Calculated properties

With r2SCAN, we obtain for NaLiZnSiSe4 [Pc] a mean distance between the silicon site and the 4 closest atoms of 2.284 Å. Calculations on ZnCaSi [C2/m, monoclinic] with r2SCAN yield a mean distance between the silicon site and the 4 closest atoms of 2.579 Å. Calculations on La2Si2O7 [C2/m] with r2SCAN yield a mean distance between the silicon site and the 4 closest atoms of 1.635 Å.